Simulation summary

VTaNa2S4 (P-6); HSE06 hybrid DFT; formation energy -1.2 eV/atom
Ta2Na2Se3S (P3m1); DFT (PBEsol); bulk modulus 74 GPa
Zn3Ni2Y3 (P-62m); PBEsol+DMFT; largest lasting moment of a d shell in the paramagnet 0.027 μB; largest instantaneous moment of a d shell 0.979 μB; mass enhancement of the quasiparticles 1.050
NiPtFe6 (Fm-3m), +2.25% biaxial strain in the (110) plane, other dimensions held; DFT (PBEsol); mean distance to the nearest neighbour 2.579 Å; shortest distance from Ni to its first shell of neighbours 2.579 Å; longest distance from Ni to its first shell of neighbours 2.617 Å
C16Co3CrNO14 (P2_1/m); HSE06 hybrid DFT; theoretical smallest direct gap 2.847 eV
Sn4Ge4SeSTe6 (Pm); HSE06 hybrid DFT; volume 29 Å³/atom
Sn6Cu3Ag2Pd (P3m1); rSCAN; theoretical band gap 0.0 eV
SnCdO2 (Pmm2); HSE06+D3(BJ); theoretical smallest direct gap 1.204 eV
Pt2LaP (Cmmm); DFT (PBEsol); density of states within about 0.2 eV of the Fermi level 0.621 states/eV per atom
SnMgPAs (I2_12_12_1); r2SCAN meta-GGA; hole mass (harmonic mean over directions) 0.268 m_e
Mo2ReS4Se2 (P3m1); optB88-vdW; theoretical band gap 0.0 eV
AlS (aluminium monosulfide) (Pnnm); TASK; hole mass (harmonic mean over directions) 1.110 m_e
SnNiAuAg (P3m1), at 2.5 GPa; HSEsol; theoretical band gap 0.0 eV
1T-palladium ditelluride, +0.75% shear strain between [0001] and [1-100]; HSE06 hybrid DFT; theoretical band gap 0.0 eV; vs expt.: unstrained PdTe2 (C6, P-3m1): band gap = 0 eV (a metal, no gap)
BiSc2Y2Se3 (Cmmm); vdW-DF-cx; theoretical band gap 0.0 eV
NiFe3 (Immm), at 2 GPa; SOGGA; volume 11 Å³/atom
Pb2ScLiO6 (R3); GW (G0W0@PBEsol); theoretical smallest direct gap 1.999 eV
CrRu2ZnN (P4/mmm); SevenNet-0 (machine-learned potential); elastic constant C44 26.25 GPa; Poisson's ratio (Hill average) 0.438; longitudinal speed of sound in a polycrystal 6.253 km/s; transverse speed of sound in a polycrystal 2.082 km/s; elastic Debye temperature 302.5 K
RuPtPdSi3 (P4mm); DFT-LDA; volume 13 Å³/atom
CdLiBr3 (C2/m); r2SCAN+D3(BJ); mean distance from the Br site to its first shell of neighbours 2.651 Å
WAs2 (Cmc21); r2SCAN meta-GGA; lattice constant a 3.301 Å; lattice constant b 11.73 Å; lattice constant c 5.306 Å; density 10.78 g/cm³; mean distance to the nearest neighbour 2.464 Å; shortest distance from As to its first shell of neighbours 2.401 Å
Ba3Tb2O5Cl2 (I4/mmm); r2SCAN meta-GGA; mean electron effective mass 0.63 m_e
Zn2Pb2S3Te (Amm2), at 1 GPa; HSE06 hybrid DFT; lattice constant a 4.093 Å; lattice constant b 9.113 Å; lattice constant c 11.75 Å; density 5.825 g/cm³; mean distance to the nearest neighbour 2.536 Å; shortest distance from Pb to its first shell of neighbours 2.796 Å
La2Sc2HfZrPt4 (C222), +2.25% shear strain between [100] and [001]; PET-MAD-S 1.6 (machine-learned potential); energy relative to the unstrained cell 1.326 meV/atom; shear stress 0.780 GPa